| formula | symmetry | system | theory | result | measured |
|---|---|---|---|---|---|
| InSb$_{2}$O$_{4}$Br | No. 123 | - | r2SCAN+D4 | energy at which optical absorption first reaches 10 per micrometre 3.178 eV; optical reflectance for 589 nm light 20.70 %; n(589 nm) 2.669; absorption index k at 589 nm 0.037; n(193 nm) 1.916; absorption index k at 193 nm 2.055 | - |
| Li2TiTeO6 | Fm-3m | - | mBJ | energy at which optical absorption first reaches 10 per micrometre 4.027 eV; optical reflectance for 589 nm light 11.50 %; n(589 nm) 2.026; absorption index k at 589 nm 0.000; n(193 nm) 1.854; absorption index k at 193 nm 0.886 | - |
| NaRb$_{2}$AsCl$_{6}$ | No. 225 | - | HSE06 hybrid DFT | energy at which optical absorption first reaches 10 per micrometre 4.254 eV; optical reflectance for 589 nm light 9.177 %; n(589 nm) 1.869; absorption index k at 589 nm 0.000; n(193 nm) 2.354; absorption index k at 193 nm 0.719 | - |
| CsIO3 | Pmn21 | - | GW (G0W0@r2SCAN) | energy at which optical absorption first reaches 10 per micrometre 4.974 eV; optical reflectance for 589 nm light 10.45 %; n(589 nm) 1.955; absorption index k at 589 nm 0.000; n(193 nm) 2.144; absorption index k at 193 nm 0.822 | - |
| SrKSb | No. 129 | using the KCaSb cell parameters | r2SCAN meta-GGA | energy at which optical absorption first reaches 10 per micrometre 2.442 eV; optical reflectance for 589 nm light 26.00 %; n(589 nm) 3.061; absorption index k at 589 nm 0.231; n(193 nm) 0.737; absorption index k at 193 nm 1.368 | - |
| RbScO$_{2}$ | No. 166 | - | HSE06 hybrid DFT | energy at which optical absorption first reaches 10 per micrometre 5.837 eV; optical reflectance for 589 nm light 9.223 %; n(589 nm) 1.872; absorption index k at 589 nm 0.000; n(193 nm) 2.369; absorption index k at 193 nm 0.290 | - |
| CdMg$_{5}$O$_{6}$ | No. 187 | - | DFT (PBEsol) | energy at which optical absorption first reaches 10 per micrometre 4.179 eV; optical reflectance for 589 nm light 10.55 %; n(589 nm) 1.951; absorption index k at 589 nm 0.125; n(193 nm) 1.956; absorption index k at 193 nm 0.499 | - |
| Mg$_{2}$CaNP | No. 123 | - | mTASK | energy at which optical absorption first reaches 10 per micrometre 2.843 eV; optical reflectance for 589 nm light 21.88 %; n(589 nm) 2.748; absorption index k at 589 nm 0.153; n(193 nm) 2.122; absorption index k at 193 nm 1.879 | - |
| AlIrHfBa | No. 216 | - | HSE06 hybrid DFT | energy at which optical absorption first reaches 10 per micrometre 1.252 eV; optical reflectance for 589 nm light 56.59 %; n(589 nm) 4.805; absorption index k at 589 nm 3.252 | - |
| InKF$_{2}$Cl$_{2}$ | No. 123 | - | TM | energy at which optical absorption first reaches 10 per micrometre 4.952 eV; optical reflectance for 589 nm light 6.310 %; n(589 nm) 1.671; absorption index k at 589 nm 0.000; n(193 nm) 1.782; absorption index k at 193 nm 0.415 | - |
| Bi3O4Br | P4/mmm | - | mTASK | energy at which optical absorption first reaches 10 per micrometre 4.405 eV; optical reflectance for 589 nm light 15.10 %; n(589 nm) 2.271; absorption index k at 589 nm 0.000; n(193 nm) 2.541; absorption index k at 193 nm 1.210 | - |
| AuNaF$_{2}$ | No. 194 | - | r2SCANh | energy at which optical absorption first reaches 10 per micrometre 3.170 eV; optical reflectance for 589 nm light 13.07 %; n(589 nm) 2.131; absorption index k at 589 nm 0.051; n(193 nm) 1.458; absorption index k at 193 nm 0.699 | - |
| ordered K$_{0.5}$Na$_{0.5}$LiSe | No. 99 | - | r2SCAN0 | energy at which optical absorption first reaches 10 per micrometre 5.008 eV; optical reflectance for 589 nm light 10.52 %; n(589 nm) 1.960; absorption index k at 589 nm 0.000; n(193 nm) 2.837; absorption index k at 193 nm 1.179 | - |
| GaSb$_{2}$O$_{4}$Br | No. 123 | - | TASK | energy at which optical absorption first reaches 10 per micrometre 4.056 eV; optical reflectance for 589 nm light 16.02 %; n(589 nm) 2.335; absorption index k at 589 nm 0.000; n(193 nm) 3.044; absorption index k at 193 nm 2.100 | - |
| Lu$_{2}$Sr$_{3}$O$_{5}$Te | No. 123 | using the Sr$_{3}$Sc$_{2}$O$_{5}$Te cell parameters | r2SCANh | energy at which optical absorption first reaches 10 per micrometre 4.471 eV; optical reflectance for 589 nm light 13.84 %; n(589 nm) 2.185; absorption index k at 589 nm 0.000; n(193 nm) 2.454; absorption index k at 193 nm 1.446 | - |
| RbInF2Cl2 | P4/mmm, #123 | - | TM | energy at which optical absorption first reaches 10 per micrometre 5.050 eV; optical reflectance for 589 nm light 6.485 %; n(589 nm) 1.683; absorption index k at 589 nm 0.000; n(193 nm) 1.779; absorption index k at 193 nm 0.408 | - |
| BiSrLi | No. 194 | - | DD-RSH-CAM | energy at which optical absorption first reaches 10 per micrometre 2.000 eV; optical reflectance for 589 nm light 41.35 %; n(589 nm) 4.501; absorption index k at 589 nm 0.663; n(193 nm) 0.844; absorption index k at 193 nm 1.734 | - |
| BiYO$_{2}$F$_{2}$ | No. 115 | - | TM | energy at which optical absorption first reaches 10 per micrometre 3.846 eV; optical reflectance for 589 nm light 15.47 %; n(589 nm) 2.297; absorption index k at 589 nm 0.000; n(193 nm) 1.789; absorption index k at 193 nm 1.476 | - |
| LiIO$_{3}$ | No. 31 | - | GW (G0W0@r2SCAN) | energy at which optical absorption first reaches 10 per micrometre 5.239 eV; optical reflectance for 589 nm light 10.47 %; n(589 nm) 1.957; absorption index k at 589 nm 0.000; n(193 nm) 2.500; absorption index k at 193 nm 0.764 | LiIO3 (hexagonal, P63): refractive index 1.883 (at 633 nm) |
| Ba2MgSe3 | Immm | - | TASK | energy at which optical absorption first reaches 10 per micrometre 4.199 eV; optical reflectance for 589 nm light 13.28 %; n(589 nm) 2.147; absorption index k at 589 nm 0.000; n(193 nm) 2.595; absorption index k at 193 nm 0.955 | - |
| NaRbO | No. 216 | - | HSE06 hybrid DFT | energy at which optical absorption first reaches 10 per micrometre 3.918 eV; optical reflectance for 589 nm light 7.494 %; n(589 nm) 1.754; absorption index k at 589 nm 0.000; n(193 nm) 1.381; absorption index k at 193 nm 0.395 | - |
| Be2TeO | Cmmm | - | HSE06 hybrid DFT | energy at which optical absorption first reaches 10 per micrometre 4.041 eV; optical reflectance for 589 nm light 18.54 %; n(589 nm) 2.496; absorption index k at 589 nm 0.183; n(193 nm) 2.731; absorption index k at 193 nm 1.788 | - |
| Rb2NaScCl6 | Fm-3m | - | DFT (PBEsol) | energy at which optical absorption first reaches 10 per micrometre 4.267 eV; optical reflectance for 589 nm light 8.979 %; n(589 nm) 1.856; absorption index k at 589 nm 0.000; n(193 nm) 1.695; absorption index k at 193 nm 0.482 | - |
| Bi$_{2}$PbSrLi$_{2}$ | No. 164 | - | B1WC | energy at which optical absorption first reaches 10 per micrometre 1.126 eV; optical reflectance for 589 nm light 59.71 %; n(589 nm) 4.899; absorption index k at 589 nm 3.720; n(193 nm) 1.062; absorption index k at 193 nm 1.918 | - |